Sr2MnPt7P3 (space group I-4m2) was studied in DFT (r2SCAN), where its absolute local spin moment on Mn including SOC equals 4.28 Bohr magnetons and its net spin moment with SOC equals 4.76 μB per formula unit.